Simulation summary

HSE06 run on NbNiO4 (0 0 1) surface [C2/m], film 18.4 angstroms in thickness finished: total magnetic moment per atom = 0.17 Bohr magnetons per atom
WC run on Co2Mo (0 0 1) surface [Cmcm], film 6.1 angstroms in thickness finished: total magnetic moment per atom = 0.32 Bohr magnetons per atom
PBEsol run on NdCrO4 [I41/amd] finished: total magnetic moment per atom = 0.67 Bohr magnetons per atom
LDA run on MoCu5 [R32] finished: total magnetic moment per atom = 0.13 Bohr magnetons per atom
PBEsol run on GdNdO2 [R-3m] finished: total magnetic moment per atom = 2.63 Bohr magnetons per atom
HSE06 run on CrAu8Ag2 [P-1] (remark: not the ground state) finished: total magnetic moment per atom = 0.40 Bohr magnetons per atom
PBEsol run on Pt2PuSi2 (1 0 0) surface [P4/nmm], film 6.3 angstroms in thickness (remark: not the ground state) finished: total magnetic moment per atom = 1.13 Bohr magnetons per atom
PBEsol run on Co2Ir2Ru [R-3m] finished: total magnetic moment per atom = 0.53 Bohr magnetons per atom
PBEsol run on Nb2FeBa3O9 [P-3m1] finished: total magnetic moment per atom = 0.27 Bohr magnetons per atom
r²SCAN+D3(BJ) run on VOCl [Pmmn], sheet, 2 layers finished: total magnetic moment per atom = 0.67 Bohr magnetons per atom
HISS run on FeNb [Pm-3m] finished: total magnetic moment per atom = 0.56 Bohr magnetons per atom
PBEsol run on BaMnRhP2 [I-4m2], (100) surface, 5.9 Å film finished: total magnetic moment per atom = 0.42 Bohr magnetons per atom